Calculated properties

| formula | case | functional | remark | result |
|---|---|---|---|---|
| alpha-quartz silicon(IV) oxide | C substituting for Si neighboring K at an interstitial site (C_Si–K_i), minimum-energy configuration at every charge state | DFT-r2SCAN | not checked against measurements | (0/1+) charge transition level above the VBM 4.33 eV |
| zircon (ZrSiO4) | N at an interstitial site (N_i) | G0W0@r2SCAN + r2SCAN relaxation energies | a lower state may be missing; a charge may not be stable; an unsure finite-size correction; the carriers may be the host's own; the host's gap may be too narrow; not converged with the cell's size; not checked against measurements | (4+/5+) charge transition level above the VBM 0.45 eV |